{"formula": "AlKSi3CS6", "sg": "R3m, #160", "xc": "r2SCAN+rVV10", "net moment [μB per atom]": 0.00}
{"formula": "Pt4Ge", "sg": "I4/m", "xc": "r2SCAN", "net moment [μB per atom]": 0.00}
{"formula": "La2Mg12O15", "sg": "P-4m2", "xc": "r2SCAN+U", "net moment [μB per atom]": 0.00}
{"formula": "leiteite zinc metaarsenite", "xc": "r2SCAN", "net moment [μB per atom]": 0.00}
{"formula": "SnTiMg5Sr2K2Sb6TeO30", "sg": "P3, #143", "xc": "r2SCAN", "net moment [μB per atom]": 0.00}
{"formula": "Ru4YGe2", "sg": "P42/mnm, #136", "xc": "r2SCAN", "remark": "the magnetic order is undecided", "net moment [μB per atom]": 0.05}
{"formula": "α-selenium dioxide", "xc": "r2SCAN+rVV10", "net moment [μB per atom]": 0.00}
{"formula": "CdCa3S4", "sg": "Pm-3m, #221", "xc": "r2SCAN+rVV10", "net moment [μB per atom]": 0.00}
{"formula": "cesium calcium phosphate", "sg": "I-4, #82", "xc": "r2SCAN", "net moment [μB per atom]": 0.00}
{"formula": "monoclinic copper germanium sulfide", "xc": "HSEsol", "net moment [μB per atom]": 0.00}
{"formula": "CaBa2H6", "sg": "Pnma, #62", "xc": "r2SCAN+rVV10", "net moment [μB per atom]": 0.00}
{"formula": "ScSiTe3", "sg": "P-1, #2", "xc": "r2SCAN+rVV10", "net moment [μB per atom]": 0.00}
{"formula": "Ni23Y6", "sg": "P3m1, #156", "xc": "r2SCAN", "remark": "the magnetic order is undecided", "net moment [μB per atom]": 0.23}
{"formula": "GaCrO4", "sg": "Cmcm", "xc": "HSE06", "net moment [μB per atom]": 0.00}
{"formula": "Ag2Y5", "sg": "C2/c, #15", "xc": "r2SCAN", "net moment [μB per atom]": 0.00}
{"formula": "Nb4GaS9", "sg": "P3m1, #156", "xc": "r2SCAN+rVV10", "remark": "the magnetic order is undecided", "net moment [μB per atom]": 0.05}
{"formula": "Al4Fe12C3", "sg": "Im-3m, #229", "xc": "r2SCAN", "remark": "the magnetic order is undecided", "net moment [μB per atom]": 0.07}
{"formula": "Hf5N6H2", "sg": "P-3m1", "xc": "r2SCAN", "net moment [μB per atom]": 0.00}
{"formula": "TaTiN2", "sg": "P4/mmm, #123", "xc": "r2SCAN", "net moment [μB per atom]": 0.00}
{"formula": "Pa2CuAu3", "sg": "Pmm2", "xc": "r2SCAN", "remark": "the magnetic order is undecided", "net moment [μB per atom]": 0.42}
{"formula": "Zn2BPN4", "sg": "I-4, #82", "xc": "r2SCAN", "net moment [μB per atom]": 0.00}
{"formula": "Au2Mo2Nb", "sg": "I4/mmm, #139", "xc": "vdW-DF-cx", "net moment [μB per atom]": 0.00}
{"formula": "Al2Sc2S2F7", "sg": "I4/mmm, #139", "xc": "r2SCAN", "net moment [μB per atom]": 0.00}
{"formula": "arsenic triselenide", "sg": "Cc, #9", "xc": "r2SCAN+D4", "net moment [μB per atom]": 0.00}
{"formula": "PtBiTe", "sg": "P3m1, #156", "xc": "r2SCAN+D4", "net moment [μB per atom]": 0.00}
{"formula": "Bi2Si2O7", "sg": "C2/m, #12", "xc": "B3LYP", "net moment [μB per atom]": 0.00}
{"formula": "TiWB2", "sg": "Cmcm", "xc": "r2SCAN", "net moment [μB per atom]": 0.00}
{"formula": "SnLa2Sb2Te2Se", "sg": "P4/nmm, #129", "xc": "r2SCAN+rVV10", "net moment [μB per atom]": 0.00}
{"formula": "Na6SrTh6F30", "sg": "R-3", "xc": "r2SCAN+rVV10", "net moment [μB per atom]": 0.00}
{"formula": "InLi5As2Te", "sg": "I-4m2, #119", "xc": "r2SCAN+rVV10", "net moment [μB per atom]": 0.00}
{"formula": "Mn4NiBi2", "sg": "I4/mcm", "xc": "r2SCAN", "net moment [μB per atom]": 2.29}
{"formula": "potassium disilicate", "sg": "P21/c, #14", "xc": "r2SCAN", "net moment [μB per atom]": 0.00}